Within r2SCAN, PbZrO₃ (No. 14) is found to have a theoretical band-gap energy of 3.4 eV. CoS (No. 129) was studied in r2SCAN+rVV10, where its (ρλ)_max (worst transport axis) equals 335 ×10⁻¹⁶ Ω m². Pb2GeCl6 (P21/c) was studied in r2SCAN+rVV10, where its electric field gradient (EFG) Vzz at lead nuclei equals 7.77 ×10²¹ V/m², its lead electric field gradient (EFG) asymmetry parameter equals 0.92, its electric field gradient (EFG) Vzz at germanium nuclei equals 1.36 ×10²¹ V/m², its germanium electric field gradient (EFG) asymmetry parameter equals 0.45, its abs(CQ) for Ge equals 6.44 MHz and its highest pure quadrupole resonance frequency of germanium equals 1.06 MHz. BaCuAgSb₂ (No. 129) was studied in r2SCAN+rVV10, where its absorptive part of the interband relative permittivity at 0.5 eV equals 41, its absorptive part of the interband relative permittivity at 0.75 eV equals 20, its absorptive part of the interband relative permittivity at 1 eV equals 13, its absorptive part of the interband relative permittivity at 1.25 eV equals 6.3, its absorptive part of the interband relative permittivity at 1.5 eV equals 5.6 and its absorptive part of the interband relative permittivity at 2 eV equals 9.7. Within r2SCAN, LaCe2Cu2Al7 (R-3m) is found to have a formation energy of -0.5 eV per atom. PdPtTe₃ (No. 148) was studied in r2SCAN+rVV10, where its (ρλ)_max (worst transport axis) equals 23.1 ×10⁻¹⁶ Ω m². HoPS (No. 62) was studied in r2SCAN, where its DOS effective mass md* of the conduction band equals 0.98 m_0, its effective density of states for electrons at T = 300 K equals 2.4e+19 cm⁻³, its splitting between the lowest and second-lowest conduction bands equals 0.00 eV, its mh equals 0.65 m_0, its mdh* equals 1.7 m_0 and its 300 K effective density of valence-band states NV equals 5.4e+19 cm⁻³. KBaAmO4 (I4mm) was studied in r2SCAN, where its electric field gradient (EFG) Vzz at potassium nuclei equals -0.99 ×10²¹ V/m², its potassium electric field gradient (EFG) asymmetry parameter equals 0.00, its abs(CQ) for K equals 1.44 MHz, its highest pure quadrupole resonance frequency of potassium equals 0.720 MHz, its electric field gradient (EFG) Vzz at barium nuclei equals -9.12 ×10²¹ V/m² and its barium electric field gradient (EFG) asymmetry parameter equals 0.00.